DFT results

| compound | case | method | remark | substitution energy with bulk Mg and bulk Cu as reference states [eV] |
|---|---|---|---|---|
| Mg on Cu's site in amorphous Cu50Ta50 | mean over sites | RPBE on r2SCAN geometries | not checked against measurements; a learned potential made the glass; only 2 sites gave a value | 0.73 |